Relaxed structures from a DFT study of As on In's site at the In core of the 90° Shockley partial in InP (F-43m)

They can include metastable forms and reference structures, such as a clean host or a free molecule. Learned potentials proposed many of the starting structures, and made any amorphous part.

The defect in the dipole's cell (AsIn287P288, charge +1, net moment 1 μB), relaxed in r2SCAN:
576
Lattice="20.4103 -20.5032 0.021 22.9027 20.5032 -0.0398 0 0 16.707" pbc="T T T"
In 23.611 -16.65 0.014
P 11.413 -10.665 0.023
P 28.3 -7.264 -0.003
In 8.946 -6.369 0.014
In 30.702 -6.434 0.017
P 30.776 -3.873 0.002
P 37.687 -3.925 -0.005
P 8.84 -3.805 0.014
In 3.956 -2.977 0.011
In 1.112 0.435 0.011
In 8.225 0.42 0.038
P 36.876 2.938 -0.005
P 22.083 2.997 -0.015
In 17.411 3.859 -0.009
In 24.508 3.874 -0.017
P 17.411 6.399 -0.002
P 24.603 6.428 -0.01
P 31.882 6.362 0.035
In 34.305 7.25 -0.006
In 19.817 7.265 -0.009
In 27.028 7.271 -0.003
P 12.652 9.78 -0.017
P 19.827 9.816 -0.001
P 27.053 9.833 -0.008
In 15.042 10.63 0.025
In 22.227 10.689 -0.012
In 29.472 10.688 0.006
P 22.175 13.246 -0.016
P 29.437 13.255 -0.014
In 17.387 14.034 -0.008
In 24.579 14.104 -0.021
P 24.45 16.662 -0.036
In 19.631 17.5 -0.03
P 3.542 -0.437 0.078
As 14.58 0.591 0.078
In 31.875 3.778 0.102
P 15.004 13.172 0.078
In 33.176 -3.07 0.265
P 33.926 -0.615 0.88
P 36.001 -0.617 1.767
In 11.625 0.619 1.768
P 12.721 -3.73 1.932
P 15.793 -0.321 1.906
In 12.66 -6.324 2.031
In 15.216 -2.912 2.006
P 30.041 -0.495 1.999
In 25.392 0.449 1.992
In 18.26 0.476 2.044
In 40.847 0.451 2.048
P 11.402 3.105 2.02
In 6.747 3.907 2.043
In 9.051 7.296 2.031
P 17.622 -17.502 2.094
In 20.028 -16.64 2.099
P 19.908 -14.084 2.095
P 27.077 -14.055 2.069
In 15.025 -13.265 2.1
In 22.313 -13.234 2.093
P 15.033 -10.68 2.095
P 22.282 -10.677 2.088
P 29.447 -10.673 2.075
In 31.86 -9.899 2.084
In 10.209 -9.769 2.115
In 17.457 -9.817 2.096
In 24.682 -9.816 2.087
P 31.847 -7.366 2.087
P 24.719 -7.262 2.084
P 10.219 -7.177 2.103
P 17.514 -7.242 2.097
In 19.946 -6.405 2.089
In 27.12 -6.417 2.082
P 27.225 -3.861 2.072
P 5.216 -3.811 2.11
P 20.1 -3.842 2.093
In 36.514 -3.125 2.101
In 22.53 -2.968 2.076
In 29.624 -3.034 2.087
In 7.631 -2.914 2.141
P 22.944 -0.427 2.061
In 4.792 0.439 2.136
P 4.392 2.983 2.077
P 18.522 3.009 2.093
P 25.713 2.995 2.06
In 35.544 3.717 2.083
In 28.174 3.824 2.068
In 13.813 3.878 2.069
In 20.931 3.875 2.078
P 35.507 6.321 2.069
P 13.85 6.411 2.054
P 21.004 6.423 2.082
P 28.243 6.394 2.079
In 30.679 7.239 2.128
In 16.245 7.258 2.091
In 23.412 7.291 2.079
P 16.24 9.796 2.107
P 23.434 9.847 2.079
P 30.701 9.824 2.094
In 18.632 10.663 2.088
In 25.847 10.703 2.079
P 18.579 13.212 2.089
P 25.807 13.265 2.071
In 20.965 14.089 2.074
In 28.222 14.129 2.077
P 20.833 16.643 2.057
In 23.218 17.515 2.051
P 22.846 20.062 2.051
In 34.226 -6.531 2.212
P 33.035 2.88 2.239
P 7.264 -0.368 2.25
P 34.166 -3.999 2.384
In 32.36 0.401 2.638
P 12.355 -0.471 3.928
In 28.834 0.424 4.04
In 37.103 0.426 3.992
P 16.4 -3.731 4.144
In 11.601 -2.957 4.102
P 26.441 -0.438 4.13
P 39.585 -0.434 4.075
In 21.751 0.445 4.15
In 39.284 3.843 4.136
P 10.256 6.501 4.12
P 24.434 16.654 4.144
In 19.638 17.531 4.137
P 21.225 -17.511 4.186
In 23.621 -16.652 4.189
P 16.274 -14.096 4.183
P 23.503 -14.099 4.182
In 18.691 -13.236 4.182
In 25.894 -13.242 4.177
P 11.418 -10.674 4.195
P 18.672 -10.672 4.179
P 25.852 -10.693 4.174
In 28.248 -9.864 4.169
In 13.831 -9.767 4.174
In 21.088 -9.825 4.177
P 21.137 -7.265 4.174
P 28.249 -7.326 4.171
P 13.855 -7.173 4.153
In 30.663 -6.589 4.181
In 23.545 -6.4 4.17
In 9.015 -6.254 4.198
In 16.293 -6.326 4.157
P 30.642 -4.069 4.158
P 37.703 -3.9 4.2
P 23.684 -3.844 4.165
P 9.04 -3.64 4.203
In 3.931 -2.984 4.189
In 18.892 -2.959 4.162
In 26.094 -2.983 4.159
P 3.547 -0.439 4.177
P 19.287 -0.418 4.185
In 1.135 0.441 4.156
In 14.721 0.465 4.159
P 29.36 2.947 4.18
P 14.949 3.002 4.151
P 22.086 2.991 4.162
P 36.852 2.973 4.155
P 7.875 3.107 4.152
In 17.346 3.865 4.181
In 24.513 3.86 4.15
In 10.243 3.977 4.17
P 17.414 6.409 4.181
P 24.613 6.423 4.16
P 31.878 6.354 4.238
In 34.309 7.236 4.163
In 12.667 7.266 4.154
In 19.815 7.268 4.173
In 27.037 7.282 4.162
P 12.65 9.803 4.16
P 19.828 9.817 4.173
P 27.075 9.852 4.162
In 15.052 10.617 4.204
In 22.225 10.688 4.169
In 29.497 10.73 4.174
P 22.171 13.242 4.162
P 29.498 13.314 4.16
In 17.391 14.051 4.183
In 24.573 14.1 4.158
In 31.859 3.77 4.323
P 15.025 13.151 4.253
In 8.351 0.591 4.399
In 32.932 -3.115 4.463
P 32.251 -0.635 5.108
In 10.832 0.594 5.692
P 30.173 -0.636 5.951
P 36.131 -0.492 6.14
P 17.51 -7.216 6.239
P 20.089 -3.834 6.243
In 29.586 -3.127 6.235
In 22.52 -2.97 6.249
P 22.915 -0.428 6.237
In 40.83 0.439 6.159
In 25.336 0.463 6.235
P 11.441 3.037 6.189
P 25.688 3.005 6.249
In 20.906 3.855 6.249
In 28.135 3.855 6.24
P 13.842 6.423 6.241
In 9.062 7.291 6.229
In 23.411 7.276 6.248
P 25.798 13.247 6.243
In 20.97 14.103 6.248
In 28.21 14.106 6.243
P 20.834 16.659 6.229
In 23.22 17.53 6.231
P 22.864 20.08 6.204
P 17.601 -17.51 6.268
In 20.014 -16.651 6.273
P 19.898 -14.09 6.274
P 27.083 -14.06 6.276
In 15.068 -13.218 6.271
In 22.305 -13.242 6.272
P 22.274 -10.683 6.269
P 29.452 -10.673 6.258
P 15.049 -10.646 6.258
In 31.861 -9.885 6.277
In 10.212 -9.772 6.282
In 17.468 -9.788 6.257
In 24.673 -9.825 6.261
P 24.705 -7.272 6.262
P 31.849 -7.347 6.289
P 10.223 -7.181 6.281
In 19.944 -6.393 6.254
In 27.109 -6.446 6.263
In 12.66 -6.31 6.269
P 27.188 -3.895 6.26
P 5.194 -3.843 6.267
P 12.732 -3.717 6.279
In 36.503 -3.036 6.271
In 7.598 -2.923 6.277
In 15.232 -2.905 6.29
P 6.994 -0.43 6.324
In 4.62 0.433 6.303
In 18.116 0.446 6.3
P 4.378 2.99 6.263
P 18.496 2.984 6.261
In 35.636 3.844 6.279
In 6.745 3.897 6.268
In 13.821 3.88 6.257
P 21.004 6.41 6.256
P 28.231 6.417 6.258
P 35.555 6.409 6.255
In 16.236 7.263 6.274
In 30.665 7.265 6.302
P 16.243 9.803 6.293
P 23.433 9.834 6.253
P 30.696 9.842 6.269
In 18.637 10.662 6.263
In 25.845 10.687 6.251
P 18.591 13.208 6.262
In 34.237 -6.522 6.356
P 15.652 -0.366 6.376
P 33.218 2.939 6.419
P 34.187 -3.984 6.466
In 33.831 0.453 6.812
P 10.565 -0.441 8.049
In 29.113 0.432 8.177
In 37.356 0.402 8.184
P 25.874 -10.649 8.349
In 28.277 -9.814 8.346
P 13.888 -7.223 8.332
In 16.323 -6.382 8.347
In 23.54 -6.392 8.349
P 37.689 -3.921 8.349
P 16.468 -3.821 8.34
P 23.681 -3.831 8.342
In 18.92 -2.979 8.344
In 26.093 -2.955 8.337
In 11.256 -2.914 8.269
P 19.352 -0.445 8.332
P 26.614 -0.428 8.253
P 39.751 -0.445 8.29
In 21.762 0.449 8.322
P 36.878 2.94 8.348
P 7.932 2.987 8.329
P 22.077 2.995 8.34
P 29.391 2.976 8.306
P 15.018 3.105 8.343
In 10.287 3.9 8.288
In 17.391 3.919 8.349
In 24.499 3.871 8.337
In 39.288 3.857 8.329
P 10.258 6.443 8.303
P 24.601 6.426 8.344
In 12.655 7.26 8.33
In 19.842 7.297 8.346
In 34.304 7.25 8.347
P 12.652 9.794 8.337
P 27.051 9.831 8.346
In 22.24 10.703 8.342
P 29.434 13.249 8.34
P 22.181 13.257 8.337
In 17.389 14.039 8.346
In 24.584 14.11 8.333
P 24.452 16.666 8.319
In 19.634 17.503 8.323
P 21.216 -17.512 8.363
In 23.608 -16.648 8.368
P 16.277 -14.082 8.364
P 23.509 -14.09 8.36
In 18.691 -13.219 8.362
In 25.891 -13.196 8.351
P 11.413 -10.665 8.377
P 18.662 -10.65 8.355
In 13.836 -9.799 8.354
In 21.082 -9.812 8.354
P 28.303 -7.264 8.351
P 21.126 -7.249 8.35
In 8.942 -6.373 8.371
In 30.708 -6.441 8.37
P 30.779 -3.879 8.355
P 8.843 -3.815 8.372
In 3.957 -2.975 8.365
P 3.542 -0.435 8.428
In 1.114 0.437 8.365
In 8.176 0.415 8.401
P 31.881 6.362 8.388
P 17.449 6.454 8.355
In 27.025 7.269 8.35
P 19.843 9.842 8.353
In 15.044 10.638 8.381
In 29.47 10.685 8.36
P 15.005 13.18 8.432
In 14.548 0.599 8.547
In 31.872 3.778 8.455
In 33.178 -3.074 8.619
P 33.927 -0.616 9.232
In 12.061 0.595 9.819
P 36.002 -0.617 10.114
P 12.744 -3.714 10.287
P 30.036 -0.497 10.345
In 25.381 0.45 10.34
P 17.623 -17.501 10.449
P 19.907 -14.08 10.446
P 27.084 -14.058 10.424
In 22.313 -13.232 10.445
P 15.032 -10.676 10.449
P 22.281 -10.674 10.438
P 29.451 -10.677 10.429
In 31.865 -9.905 10.447
In 24.681 -9.815 10.438
P 31.849 -7.37 10.445
P 24.717 -7.26 10.433
In 19.936 -6.396 10.443
In 27.119 -6.416 10.433
In 12.662 -6.299 10.386
P 27.222 -3.86 10.421
P 20.085 -3.833 10.447
In 22.517 -2.963 10.429
In 29.622 -3.037 10.436
In 15.263 -2.919 10.412
P 22.932 -0.422 10.405
In 18.279 0.439 10.449
In 40.851 0.452 10.404
P 4.389 2.983 10.43
P 11.431 3.035 10.372
P 18.519 2.99 10.431
P 25.711 2.996 10.412
In 35.543 3.718 10.436
In 28.172 3.825 10.421
In 6.748 3.901 10.39
In 13.786 3.949 10.395
In 20.915 3.868 10.431
P 35.506 6.322 10.423
P 21.011 6.42 10.434
P 28.243 6.395 10.433
P 13.848 6.475 10.435
In 9.063 7.29 10.381
In 16.25 7.278 10.44
In 23.414 7.29 10.434
P 23.437 9.846 10.433
P 30.702 9.825 10.448
In 18.637 10.675 10.442
In 25.848 10.703 10.433
P 18.583 13.223 10.443
P 25.808 13.264 10.425
In 20.969 14.096 10.428
In 28.222 14.128 10.431
P 20.836 16.649 10.412
In 23.22 17.519 10.405
P 22.852 20.066 10.409
In 20.028 -16.637 10.452
In 15.025 -13.262 10.454
In 10.21 -9.766 10.469
In 17.453 -9.804 10.451
P 10.225 -7.175 10.457
P 17.502 -7.227 10.458
P 5.217 -3.814 10.463
In 36.514 -3.125 10.454
In 7.636 -2.92 10.496
P 15.907 -0.433 10.494
In 4.779 0.438 10.494
In 30.678 7.241 10.481
P 16.247 9.816 10.463
In 34.227 -6.531 10.568
P 7.236 -0.379 10.615
P 33.034 2.881 10.591
P 34.166 -3.999 10.74
In 32.354 0.402 10.985
P 12.333 -0.422 12.221
In 37.097 0.425 12.348
In 11.626 -2.89 12.442
P 39.581 -0.434 12.426
In 28.832 0.425 12.385
P 21.226 -17.511 12.539
In 23.621 -16.653 12.541
P 16.274 -14.097 12.535
P 23.503 -14.099 12.534
In 18.69 -13.237 12.533
In 25.894 -13.243 12.525
P 11.418 -10.674 12.549
P 18.671 -10.672 12.529
P 25.852 -10.693 12.525
In 28.247 -9.865 12.519
In 13.829 -9.765 12.527
In 21.087 -9.825 12.528
P 21.136 -7.264 12.523
P 28.247 -7.327 12.522
P 13.855 -7.172 12.507
In 30.662 -6.59 12.535
In 23.544 -6.399 12.52
In 16.297 -6.338 12.548
In 9.022 -6.243 12.546
P 30.64 -4.069 12.51
P 23.683 -3.842 12.513
In 3.931 -2.985 12.54
In 18.895 -2.962 12.533
In 26.092 -2.981 12.509
P 3.553 -0.439 12.547
P 26.439 -0.436 12.477
In 1.139 0.441 12.518
In 21.796 0.446 12.526
P 29.36 2.947 12.531
P 14.942 2.98 12.47
P 22.095 2.994 12.513
P 36.851 2.973 12.507
P 7.877 3.104 12.501
In 39.284 3.843 12.49
In 17.329 3.854 12.498
In 24.519 3.865 12.504
In 10.257 3.957 12.452
P 17.415 6.402 12.525
P 24.617 6.426 12.516
P 10.258 6.488 12.474
In 34.308 7.236 12.517
In 12.664 7.264 12.534
In 19.814 7.265 12.518
In 27.04 7.285 12.517
P 12.649 9.803 12.535
P 19.828 9.815 12.525
P 27.078 9.855 12.517
In 22.225 10.687 12.521
In 29.5 10.733 12.527
P 22.171 13.242 12.516
P 29.504 13.318 12.513
In 17.39 14.052 12.538
In 24.573 14.1 12.511
P 24.434 16.655 12.498
In 19.637 17.531 12.491
P 37.702 -3.9 12.556
P 16.408 -3.752 12.567
P 9.06 -3.632 12.553
P 19.354 -0.43 12.578
In 14.705 0.429 12.565
P 31.878 6.355 12.591
In 15.051 10.617 12.56
P 15.025 13.151 12.611
In 8.332 0.587 12.744
In 31.858 3.771 12.675
In 32.929 -3.116 12.818
P 32.247 -0.634 13.458
In 10.836 0.622 13.972
P 30.169 -0.635 14.299
P 36.126 -0.493 14.495
In 40.825 0.437 14.513
P 11.417 3.049 14.53
P 17.601 -17.511 14.622
In 20.014 -16.653 14.626
P 19.897 -14.093 14.625
P 27.079 -14.061 14.629
In 15.067 -13.222 14.624
In 22.304 -13.244 14.623
P 22.274 -10.685 14.619
P 29.448 -10.674 14.611
P 15.049 -10.649 14.61
In 31.855 -9.879 14.638
In 10.214 -9.77 14.636
In 17.473 -9.806 14.617
In 24.672 -9.825 14.611
P 24.705 -7.272 14.612
P 31.846 -7.343 14.647
P 10.225 -7.176 14.632
P 17.524 -7.239 14.608
In 19.954 -6.404 14.612
In 27.108 -6.446 14.613
In 12.661 -6.308 14.619
P 27.187 -3.895 14.609
P 5.193 -3.843 14.619
P 20.105 -3.845 14.602
P 12.717 -3.71 14.632
In 29.584 -3.127 14.585
In 22.535 -2.974 14.606
In 36.5 -3.037 14.625
In 7.6 -2.936 14.612
P 22.952 -0.435 14.608
In 25.364 0.464 14.596
P 4.381 2.988 14.617
P 18.507 3.003 14.591
P 25.696 3.008 14.603
In 13.807 3.814 14.559
In 35.634 3.842 14.632
In 6.747 3.897 14.61
In 20.925 3.865 14.597
In 28.141 3.857 14.594
P 13.852 6.365 14.615
P 21.002 6.416 14.607
P 28.235 6.419 14.612
P 35.554 6.407 14.608
In 16.235 7.246 14.613
In 9.056 7.29 14.569
In 23.412 7.279 14.603
P 16.24 9.787 14.647
P 23.431 9.835 14.607
P 30.698 9.844 14.622
In 18.633 10.652 14.615
In 25.845 10.688 14.605
P 18.588 13.2 14.617
P 25.798 13.247 14.597
In 20.967 14.098 14.602
In 28.211 14.105 14.594
P 20.832 16.655 14.583
In 23.218 17.528 14.585
P 22.859 20.078 14.56
In 34.235 -6.522 14.712
In 15.206 -2.916 14.692
P 7.017 -0.438 14.696
In 4.635 0.433 14.672
In 18.203 0.474 14.666
In 30.668 7.267 14.656
P 34.184 -3.984 14.821
P 33.216 2.939 14.771
P 15.695 -0.316 14.862
In 33.824 0.451 15.167
P 10.688 -0.409 16.408
In 29.129 0.433 16.535
In 37.351 0.399 16.54
In 11.253 -2.925 16.629
P 26.633 -0.43 16.614
P 39.746 -0.448 16.643
In 10.259 3.929 16.602
P 21.218 -17.513 16.717
P 16.277 -14.086 16.717
P 23.506 -14.092 16.713
In 18.693 -13.23 16.716
In 25.886 -13.195 16.701
P 18.669 -10.664 16.711
P 25.87 -10.649 16.702
In 13.838 -9.805 16.706
In 21.086 -9.82 16.708
In 28.272 -9.813 16.697
P 21.136 -7.258 16.706
P 13.889 -7.227 16.681
In 16.328 -6.4 16.703
In 23.548 -6.397 16.703
P 16.484 -3.831 16.701
P 23.694 -3.836 16.698
In 18.942 -2.993 16.699
In 26.104 -2.956 16.692
P 19.386 -0.456 16.696
In 21.797 0.45 16.683
P 15.008 2.91 16.692
P 7.926 2.986 16.683
P 29.394 2.976 16.66
In 39.286 3.854 16.682
P 10.249 6.46 16.656
In 12.655 7.246 16.675
